DFT results

1. 4H-SiC (P63mc), C on Si's site next to vanadium (V, which isn't a vacancy) on Si's site, 4H polytype, charge -1, spin 1, on the quasi-cubic site of Si and the quasi-cubic site of Si, about C1 symmetry, nucleus: Si with 4 C at 1.85 to 1.91 Å, 3.06 Å from the atom with the most spin: r²SCAN on HSE06 geometries (remark: the isotropic part lacks core polarization) ²⁹Si isotropic hyperfine coupling constant -21.8 MHz, b(²⁹Si) (A∥ = a + 2b) -0.74 MHz